DFT results

r2SCAN run on monoclinic HoYO2(O2) in Cm, #8 (remark: 4f moments left out) finished: net magnetization = 0.0 Bohr magnetons per atom
r2SCAN+rVV10 run on WO3 in P4/nmm finished: net magnetization = 0.0 Bohr magnetons per atom
r2SCAN+rVV10 run on trigonal K6Hf2ZrTe6Cl3 in P-31m, #162 finished: net magnetization = 0.0 Bohr magnetons per atom
HSE06 run on monoclinic LuTaO4 (lutetium tantalate) in P2/c, #13 finished: net magnetization = 0.0 Bohr magnetons per atom
r2SCAN run on cubic Co3Sn4Ge3 in Im-3m, #229 (remark: the magnetic order is undecided) finished: net magnetization = 0.0 Bohr magnetons per atom
HSE06 run on rhombohedral In3AlO6 in R-3, #148 finished: net magnetization = 0.0 Bohr magnetons per atom
r2SCAN+rVV10 run on Sc2Hf3GaSb3 in P63/mcm finished: net magnetization = 0.0 Bohr magnetons per atom
LDA run on orthorhombic GeRuO4 in Cmmm, #65 finished: net magnetization = 0.0 Bohr magnetons per atom
r2SCAN+U run on spinel manganese chromite finished: net magnetization = 0.1 Bohr magnetons per atom; vs measured: saturation moment per atom 0.176 μB
r2SCAN run on tetragonal Zn2OSe in I-42d, #122 finished: net magnetization = 0.0 Bohr magnetons per atom
r2SCAN run on cubic Ba4Pd6Sb17 in I-43m, #217 finished: net magnetization = 0.0 Bohr magnetons per atom
r2SCAN run on orthorhombic NaLiBeF4 in Pnma, #62 finished: net magnetization = 0.0 Bohr magnetons per atom
r2SCANh run on tetragonal Li5Sc4TaIr4ZnSn5 in I-4, #82 finished: net magnetization = 0.0 Bohr magnetons per atom
r2SCAN run on orthorhombic Zr4O5N2 in Aea2, #41 finished: net magnetization = 0.0 Bohr magnetons per atom
r2SCAN+rVV10 run on rhombohedral LuZn2AuTe4 in R3m, #160 finished: net magnetization = 0.0 Bohr magnetons per atom
PBEsol run on tetragonal Mn3BeSi4 in P4/mmm, #123 finished: net magnetization = 0.0 Bohr magnetons per atom